formula  space group  functional  shear modulus [GPa]  Young's modulus [GPa]
In3Se2S2  C2/m, no. 12  DFT-r2SCAN  29  73
MgInAlS4  Imma  DFT-r2SCAN  40  103
SrTa4O8  Cm, no. 8  DFT-r2SCAN  113  282
CaMn4O5  I-4  r2SCAN+U  24  67
PtHfS4  P-3m1  r2SCAN+rVV10  31  76
K2SrBeI4Br2  C2/c, no. 15  DFT-r2SCAN  4  12
SnIBr (tin(II) bromide iodide)  Pnma, no. 62  DFT-r2SCAN  6  15
Al3SiP2ON7  Pm, no. 6  DFT-r2SCAN  95  247